DFT results

According to DFT (PBE), α-Gd2S3 has an E_form of -2.1 eV per atom.
At the DFT (r2SCAN) level, AlLiO4V (space group Imma) shows an E_form of -2.8 eV per atom.
At the DFT (PBE) level, B2CaO4 (space group Aea2) shows an E_form of -2.7 eV per atom. As measured, B2CaO4 (orthorhombic, Pbcn) has a formation enthalpy of -2031 kJ/mol.
At the hybrid DFT (HSE06) level, Au2K4O (space group I4/mmm) shows an E_form of -0.6 eV per atom.
According to DFT (r2SCAN), BeLi2O2 (space group I-42d) has an E_form of -2.3 eV per atom.
At the r2SCAN+rVV10 level, Ba3Cl2In2S5 (space group Imm2) shows an E_form of -1.9 eV per atom.
According to DFT (r2SCAN), Tl4V2O7 (space group P-3m1) has an E_form of -1.9 eV per atom.
According to r2SCAN+U, Li3Mn3O8Rb2 (space group F222) has an E_form of -1.7 eV per atom.